Calculated properties

bare TiN(111), ending in Ti, surface Ti atom (bonded to 3 N; level with the surface's top heavy atom; one of 12 alike); r²SCAN ΔSCF on r²SCAN+rVV10 geometries (remark: its lab check passed, but had no case like this); Ti 2p3/2 binding energy shift relative to the substrate peak: -0.80 eV; Ti 2p3/2 BE shift from the substrate line (initial-state part only): -0.75 eV; final-state (screening) contribution to the Ti 2p3/2 binding energy shift from the substrate line: -0.05 eV
clean C54 TiSi₂(001) surface, surface Ti atom (bonded to 8 Si, and to S of the adsorbate; level with the adsorbate-free surface's top heavy atom) beside intact adsorbed H2S, adsorbed at an areal density of 0.64/nm²; RPBE ΔSCF on r²SCAN+rVV10 geometries (remark: its lab check passed, but had no case like this; the thin slab distorts; the surface is metastable, as it has a lower form; at best metastable, as a reacted form is lower); Ti 2p3/2 binding energy shift relative to the substrate peak: 0.46 eV
OH-terminated anatase TiO₂(001) (4.7 terminal OH nm⁻²), surface Ti atom (bonded to 6 O; 1.5 Å below the adsorbate-free surface's top heavy atom) beside the adsorbed product of the step O-H* + MoO2Cl2 → O-MoO2Cl* + HCl, adsorbed at an areal density of 0.78/nm²; r²SCAN ΔSCF on r²SCAN+rVV10 geometries (remark: its lab check passed, but had no case like this; the real surface's full reconstruction is left out; the product may have lower forms; less sure for a transition metal in a compound); Ti 2p3/2 binding energy shift relative to the substrate peak: -0.06 eV; Ti 2p3/2 BE shift from the substrate line (initial-state part only): -0.18 eV; final-state (screening) contribution to the Ti 2p3/2 binding energy shift from the substrate line: 0.12 eV